gaseous HfHF, name: fluorohydridohafnium; binary-encounter-Bethe (BEB) theory on G0W0 levels//ωB97X-D3(BJ) (remark: not checked against measurements; spin-contaminated); total electron-impact ionization cross section at 8 eV: 0.254 Å²; total electron-impact ionization cross section at 10 eV: 0.990 Å²; total electron-impact ionization cross section at 12 eV: 1.69 Å²; total electron-impact ionization cross section at 15 eV: 2.77 Å²; total electron-impact ionization cross section at 20 eV: 4.34 Å²; total electron-impact ionization cross section at 30 eV: 6.04 Å²
wurtzite AlN, Be_{Al}–Mg_{Al} pair, charge -1, spin 1/2, about Cs symmetry, nucleus: Al with 4 N at 1.87 to 1.90 Å, 1.9 Å from the atom with the most spin, mean of 2 alike; HSE06 hybrid DFT (remark: the isotropic part lacks core polarization); isotropic ²⁷Al hyperfine coupling a: -25.8 MHz; axial ²⁷Al hyperfine coupling b (A∥ = a + 2b): 0.80 MHz
rock-salt MgO, point defect Au_{Mg}, charge 0, spin 1/2, about D4h symmetry, nucleus: Mg with 6 O at 1.93 to 2.13 Å, 4.3 Å from the atom with the most spin, mean of 2 alike; DD-PBE0 on HSE06 geometries; quadrupole coupling eQVzz/h of ²⁵Mg: -11.1 MHz; net spin on the atom (in its Voronoi cell): -0.001 electrons
elementary reaction MoCl5(ads) + SiCl3(ads) → MoCl4(ads) + SiCl4(ads) on Si-terminated hex-MoSi2(10-11); harmonic transition-state theory on RPBE//rev-vdW-DF2 (remark: the surface itself rearranges; further bonds break past the saddle); log10 of the forward rate constant in s⁻¹ (200 °C, per site at unit coverages): 1.6; log10 of the forward rate constant in s⁻¹ (300 °C, per site at unit coverages): 3.6; log10 of the forward rate constant in s⁻¹ (400 °C, per site at unit coverages): 5.0; log10 of the backward rate constant in s⁻¹ (300 °C, per site at unit coverages): -1.1
orthorhombic Pmc2₁ MgZnO2 with Ga at 2.6×10²¹ cm⁻³ on 12.5% of Zn sites, ordered alloy, periodic array of neutral dopants, at the undoped r2SCAN lattice; r2SCAN meta-GGA (remark: the same calculation in HSE06 missed its lab check); change from spin-orbit coupling in the optical effective mass (undoped host with as many electrons in rigid bands): 0.0 %
clean Si(111)-2×2 with adatoms, reaction SiH2I2(g) → SiH2I* + I* (dissociative adsorption; SiH2I goes to the Si rest atom and I to the Si adatom) at an adatom and the nearest rest atom (bare Si and bare Si), 1.54 nm² cell; rev-vdW-DF2//r²SCAN+rVV10 (remark: r2SCAN+rVV10 missed its lab check on barriers); activation barrier (from the adsorbed state): 0.28 eV; transition-state energy (relative to the separated reactants): -0.34 eV; reverse barrier: 1.93 eV; overall barrier (largest rise from any state to a later one): 0.28 eV
gas-phase dissociative electron attachment e⁻ + SeCl(NHtBu) → SeCl + NHtBu⁻; PBE0-D3(BJ)//ωB97X-D3(BJ) (remark: not checked against measurements); thermochemical threshold energy at 0 K: 1.91 eV
wurtzite Al0.67Sc0.33N with Zn on 4.17% of the cation sites and Si on 4.17% of the cation sites, stress-free, one quasi-random Al28Sc16Si2Zn2N48 cell, uniform polarization reversal through the layered hexagonal structure; DFT-LDA (remark: not checked against measurements); switching barrier: 52.6 meV per formula unit; energy of the reversed state relative to the start, with the dopants left in place: 3.6 meV per formula unit; spontaneous polarization (half the charge switched along c): 111.4 μC/cm²
breaking of the gallium–oxygen bond by H3PO4 in water in the Ga(OH)2(H2O)–OSn(OH)3 cluster model of indium, gallium, zinc or tin oxide (for example IGZO or ITO), 3 further explicit waters, etchant at 1 mol/L, a path on which the metal first binds the new group; LC-ωPBE-D3(BJ)/SMD//B3LYP-D4 (remark: this method missed its lab check; includes the metal's uptake of water; the metal may hold too few waters; forms with a further bridge, which can be much lower, were left out); Gibbs energy of the reactant complex relative to the separated reactants (25 °C): -80.7 kJ/mol; Gibbs energy of the product complex relative to the separated reactants (25 °C): -84.5 kJ/mol
V_Se+O near the a-Al2O3/1L-WSe2 interface, 1.6 Å into the monolayer WSe2 from interface 1; HISS (remark: one site in one model; includes a wider rearrangement of the stack; an unsure charge correction; not checked against measurements); binding energy (positive if bound) relative to a free O atom (charge -2 before and after): 6.72 eV; binding energy (positive if bound) relative to a free O atom (Fermi level at the CBM of monolayer WSe2): 6.70 eV
interstitial Ga near the a-HfO2/a-In3GaZn2O8 interface, 7.0 Å into the amorphous In3GaZn2O8 from interface 2, bonded to 4 O at charge +3, Fermi level at the VBM of amorphous In3GaZn2O8, against α-Ga; r2SCAN meta-GGA (remark: one site in one model; not checked against measurements); formation energy (charge +3): -4.87 eV
bare (0001)-oriented cobalt surface, C atom (bonded to H, 2 C and Pt) of intact adsorbed Pt(MeCp)Me3, coverage 1.19 per nm²; r²SCAN on r²SCAN+rVV10 geometries (remark: at best metastable, as a reacted form is lower); Bader charge of C (ground state): -0.10 e; Bader charge of C (with the core hole, counting its charge): -1.24 e; adsorbate's gain of Bader electrons with the core hole (which overstates the charge transfer): 0.63
amorphous mixed oxide of indium, gallium and zinc in the atomic proportions 2:1:3, Ga atom (bonded to 4 O; 3.34 Å from the defect) at an O vacancy holding one H (charge -1; as H on metal; the missing O was bonded to 1 In, 1 Ga and 1 Zn; nearest metals Zn at 1.7 Å, Ga at 1.7 Å, In at 2.3 Å, In at 2.8 Å and Zn at 3.2 Å); r2SCAN meta-GGA (remark: not checked against measurements; a learned potential made the glass; it may ionize in a larger cell; metals trap two of the electrons, and in HSE06 such forms are almost never as stable as charge +1; without the cell's charged background, about 0.2 eV higher per unit of positive charge; with the core hole its sign may differ); initial-state Ga 1s binding-energy shift (relative to its element's mean in the defect-free film): -0.15 eV; initial-state Ga 1s binding-energy shift (relative to the same atom without the defect): 0.05 eV
monoclinic HfO2 (P21/c), S on O's site next to Ti on Hf's site, in its lowest form at each charge; HSE06 hybrid DFT (remark: the supercell may bias an open shell's anisotropy; not checked against measurements); change in formation energy at a hydrostatic volume change of -1.5% (charge -2, Fermi level at the valence band top): 112 meV; change in formation energy at a hydrostatic volume change of +1.5% (charge -2, Fermi level at the valence band top): -103 meV; change in formation energy at -2% biaxial strain in the (001) plane (charge -2, Fermi level at the valence band top): 737 meV; change in formation energy at +2% biaxial strain in the (001) plane (charge -2, Fermi level at the valence band top): -636 meV; change in formation energy at -1% strain under uniaxial stress along [100] (charge -2, Fermi level at the valence band top): 93 meV; change in formation energy at +1% strain under uniaxial stress along [100] (charge -2, Fermi level at the valence band top): -97 meV
amorphous In-Zn-O with In:Zn = 5:1, O atom (bonded to 3 In and 1 Zn at 1.97 to 2.29 Å), defect-free, quenched sample 5; LAK on r²SCAN geometries (remark: such values missed their lab check; a learned potential made the glass); quadrupole coupling C_Q of ¹⁷O: -0.73 MHz
the reaction Ru(Me-amd)2(CO)2* → Ru(Me-amd)(CO)2* + Me-amd* on Al/Ru-terminated RuAl(110), Me-amd: N,N'-dimethylacetamidinate; rev-vdW-DF2 (remark: this method puts whole depositions too far uphill); reaction energy (each species adsorbed separately): -0.66 eV
Si–H oxidation in SiH2(SiH3)–H (Si cluster model) by H2SO5(aq), 3 further explicit waters, etchant at 1 mol/L, its parts already together, one-step oxidation; PBE0-D3(BJ)/SMD//B3LYP-D4 (remark: this method missed its lab check; B3LYP-D4 and ωB97M-V disagree, so the saddle may be misplaced); Gibbs energy barrier at 25 °C (largest rise from the reactants or any minimum reached first): 112.0 kJ/mol; log10 of the Eyring rate per bond in s⁻¹ (25 °C, 1 mol/L of preassociated etchant): -6.8
the reaction CHC(O)O* → CC(O)O* + H* on Rh(100); optB88-vdW//rev-vdW-DF2 (remark: not checked against measurements); reaction energy (each species adsorbed separately): 0.17 eV
amorphous Ga-Zn oxide (Ga:Zn = 2:1), Ga atom (bonded to 4 O; 3.94 Å from the defect) at interstitial H (charge +1; as a hydroxyl; nearest metals Ga at 2.5 Å, Ga at 2.6 Å, Ga at 2.7 Å, Zn at 2.9 Å and Ga at 2.9 Å); LAK on r²SCAN geometries (remark: such values missed their lab check; a learned potential made the glass; includes a lasting rearrangement of the glass); quadrupole coupling C_Q of ⁷¹Ga: -8.9 MHz
2H-MoS2, Nb_{Mo}–H_{i} pair, 2H polytype, at the measured lattice, charge 0, atom: S with 1 H at 1.36 Å, 2 Mo at 2.38 Å and 1 Nb at 2.42 Å, 1.4 Å from the defect; HSE06 ΔSCF on r²SCAN geometries (remark: such values missed their lab check, which had only other elements); core-level S 2p binding-energy shift (relative to the perfect crystal): 1.57 eV
ZnO(0001) (wurtzite, hydroxylated, 5.6 bridging OH/nm²), surface Zn atom (bonded to H and 3 O; 1.1 Å below the adsorbate-free surface's top heavy atom) beside intact adsorbed SiH4, coverage 0.92 per nm²; r²SCAN+rVV10 (remark: the slab has an unscreened polarization field; at best metastable, as a reacted form is lower; a bond of the surface opens); bond length Zn-H: 1.70 Å; shortest bond length Zn-O: 2.00 Å; longest bond length Zn-O: 2.11 Å
AuAl2 (Fm-3m, No. 225), unsupported 0.42-nm-thick nanosheet with (110) faces, made, 2 atomic layers, 300 K, current along [1-10]; PBEsol + non-self-consistent spin-orbit coupling on rescaled r²SCAN geometries (remark: not checked against measurements); ballistic conductance per width (Fermi level shifted by -0.2 eV): 3.59 G₀/nm; ballistic conductance per width (Fermi level shifted by -0.1 eV): 3.41 G₀/nm; ballistic conductance per width (Fermi level shifted by +0.1 eV): 3.06 G₀/nm; ballistic conductance per width (Fermi level shifted by +0.2 eV): 3.61 G₀/nm
CH3OH* dissociation into CH3* and OH* on the Co/Si-terminated CoSi2(110) surface; RPBE//rev-vdW-DF2; activation barrier from the adsorbed reactant: 1.19 eV; energy of the transition state relative to the gas-phase reactant: 1.01 eV
adsorbate-free hexagonal La2O3(0001), N atom (bonded to 2 H and C, and to La of the surface; donating 2 H bonds to O) of intact adsorbed aniline, coverage 0.83 per nm²; r²SCAN on r²SCAN+rVV10 geometries (remark: a little less sure, as it converged slowly); Bader charge of N (with the core hole, counting its charge): -1.29 e; adsorbate's gain of Bader electrons with the core hole (which overstates the charge transfer): 0.16